RPA@r²SCAN gives LiBaIrH6 (F-43m) a formation energy of -0.49 eV atom⁻¹. r²SCAN+D3(BJ) predicts that Lu5N4 (R-3m) has a formation energy of -1.89 eV atom⁻¹. HSE06 predicts that SrCdWMoO8 (I-4) has a formation energy of -2.19 eV atom⁻¹. LDA predicts that HfZrCu2 (P4mm) has a formation energy of -0.16 eV atom⁻¹. PBEsol gives Mg2La2Ag3AuAl2 (C2) a formation energy of -0.38 eV atom⁻¹. PBEsol gives Sc3MgGa2 (P4/mmm) a formation energy of -0.45 eV atom⁻¹. SevenNet-0+D3(BJ) (machine-learned potential) gives Ba2BiTaO6 (R-3) a formation energy of -2.67 eV atom⁻¹. PET-MAD-S 1.6 (machine-learned potential) gives Zr2NbAu (P4/mmm) a formation energy of -0.32 eV atom⁻¹. r2SCAN predicts that AlGaSTe2 (Cc) has a formation energy of -0.64 eV atom⁻¹. MS-PBEl predicts that ZrNbSn2Sb2 (P4mm) has a formation energy of -0.38 eV atom⁻¹. HSE06 gives SrZnSn (P6_3/mmc) a formation energy of -0.58 eV atom⁻¹. LDA gives Cu5Al (F-43m) a formation energy of 0.00 eV atom⁻¹. HSE06 gives Gd2La2ON3 (Pm) a formation energy of -1.88 eV atom⁻¹. HSE06 predicts that ordered Sn0.5Si0.5Pb (R3m) has a formation energy of 0.33 eV atom⁻¹. HSE06+D3(BJ) gives As2Sb2S3 (R-3m) a formation energy of -0.02 eV atom⁻¹. HSE06 gives Ba2ZnIn (Fm-3m) a formation energy of -0.30 eV atom⁻¹.